An O atom (bonded to 2 In and 1 Ga; 2.96 Å from the defect) at interstitial H (charge -1; as a hydroxyl; nearest metals Ga at 2.4 Å, Ga at 2.5 Å, Ga at 2.7 Å, In at 2.8 Å and Ga at 2.9 Å) in glassy InGaZnO4 was studied in r²SCAN (remark: not checked against measurements; a learned potential made the glass; it may ionize in a larger cell; metals trap two of the electrons, and in HSE06 such forms are almost never as stable as charge +1; without the cell's charged background, about 0.2 eV higher per unit of positive charge; with the core hole its sign may differ), where its O 1s XPS binding energy shift (initial-state approximation) referenced to the mean of all O sites in the defect-free film equals 0.19 eV and its O 1s binding energy shift in the initial-state approximation, relative to the same atom without the defect equals 0.07 eV.